Simulation summary

Formula	Space group	Functional	Remark	Alloy formation enthalpy from the Cmmm parent compounds Ba₃Zr₂SnO₉ and Sr₃Zr₂SnO₉ [meV per atom]
SnZr₂Sr₂BaO₉	Cmmm	PBEsol	doubtful: the cell and its end members may not have kept one structure	0.273